DFT results

4H-SiC, ($\mathrm{Cl_{C}}$ + $\mathrm{Mg_{Si}}$) complex, 4H structure, charge state -1, at the carbon site coordinated by 4 Si at 1.88 to 1.90 Å and the silicon site coordinated by 4 C at 1.88 to 1.89 Å; r2SCAN meta-GGA; mean Bader charge on 2 C atoms at 4.0 Å from the defect centre -2.77 e